Calculated properties

Calculations on AlNa5O4 in Pbca, no. 61 with DFT-HSE06 yield a calculated minimum direct band gap of 4.17 eV and a calculated band gap with SOC of 4.17 eV. Calculations on O4SeSn in Ima2, no. 46 with DFT-HSE06 yield a calculated minimum direct band gap of 4.71 eV, a calculated band gap with SOC of 3.74 eV and a calculated SOC-corrected minimum direct gap of 4.72 eV.